First-principles data

formula & symmetry & case & functional & remark & axial part b of the ¹⁸⁹Os hyperfine interaction (A∥ = a$_{iso}$ + 2b) [MHz] \\
\hline
4H-SiC & P63mc & Os on Si's site, 4H polytype, charge +2, spin 1, on the quasi-cubic site of Si, about C3v symmetry, nucleus: Os with 4 C at 1.94 Å, part of the defect and with the most spin & HSE06 & transition-metal guests' couplings missed their lab check; the orbital term is left out, and may be large; the isotropic part lacks core polarization; in a test radical the isotropic part was over 25% off the all-electron value & 4.51 \\